Computed values

ordered In0.5Al0.5Sb (P-4m2) / phonons at Γ and the response to a field (r²SCAN) / total (electronic + ionic) dielectric constant passed to AMSET 13.9 / effective POP energy 24 meV
Mo3Pd (Pm-3n) / r²SCAN / magnetic moment 0.00 Bohr magnetons per atom